First-principles data

When Sc3TiRh4 (space group P4/mmm) is calculated with DFT (r2SCAN), the resistivity times mean free path along worst axis is 16.9 ×10⁻¹⁶ Ω m².